First-principles data

We ran PBE on Ni9PtFeMn (P4mm) and found that its magnetic moment per atom is 0.99 μB/atom. When VNbSe2Te2 (P-6m2) (at p = 3 GPa) is calculated with PBEsol, the magnetic moment per atom is 0.11 μB/atom. We ran PBEsol on RuLaSr2O6 (R-3) (biaxial ε_∥ = +3%, (11-20) plane) and found that its magnetic moment per atom is 0.30 μB/atom. When Sr2MnFeO6 (P4/mmm) (+1.6% biaxial strain in the (100) plane) is calculated with r²SCAN, the magnetic moment per atom is 0.70 μB/atom.